DFT results

With r²SCAN, we obtain for an O atom (bonded to 1 In and 2 Ga; 2.92 Å from the defect) at an O vacancy holding one H (charge +1; as H on metal; the missing O was bonded to 1 In and 3 Zn; nearest metals Zn at 1.8 Å, Zn at 2.0 Å, In at 2.2 Å, Zn at 2.6 Å and Ga at 3.3 Å) in amorphous InGaZnO4 (remark: such values missed their lab check; a learned potential made the glass) a quadrupole coupling C_Q of ¹⁷O of 4.95 MHz and a field-gradient asymmetry η of 0.24.